DFT results

With r²SCAN, we obtain for the IrAl(11-20) surface (R-3m) (4.2 Å thin film) (remark: doubtful) a density of electronic states g(E) within roughly 0.2 eV on either side of the Fermi level of 1.011 states/eV per atom. With GGA-PBEsol, we obtain for the GeSi₂N₄(010) surface (P2₁/m) (4.4 Å thin film) a calculated band gap of 0.72 eV. Calculations on AuAlTe2 (P3m1) with PET-OMat-S (machine-learned potential) yield a ΔEf of -0.22 eV atom⁻¹. Calculations on the B1 zirconium mononitride(001) surface (20.5 Å thin film) with r²SCAN yield a density of electronic states g(E) within roughly 0.2 eV on either side of the Fermi level of 0.335 states/eV per atom. Calculations on the C40 tungsten disilicide(0001) surface (4.4 Å thin film) with GGA-PBE (remark: doubtful: it includes the strain energy of another functional's geometry) yield a surface energy per unit area of 2.09 J m-2. Calculations on a neutral Al vacancy defect (VAl) in ordered Ga₀.₇₅Al₀.₂₅P₀.₇₅As₀.₂₅ (R3m) (32-atom cell, chemical potentials of the pure elements) with revPBE (remark: doubtful: it includes the strain energy of another functional's geometry) yield a defect formation enthalpy ΔHf of 4.25 eV. Calculations on the ordered Hg₀.₄Zn₀.₆Se₀.₂Te₀.₈(010) surface (Imm2) (8.7 Å thin film) with DFT-LDA yield a mean NN distance of 2.576 Å, a film thickness t from the outermost nuclear positions of 7.294 Å and a minimum distance between any two atoms of 2.440 Å. With GGA-PBEsol, we obtain for a P atom occupying a Se lattice site (PSe) in a sheet of ordered InSe₀.₅S₀.₅ (1 in every 9 substituted) (remark: doubtful) a CBM depth below vacuum of 5.71 eV.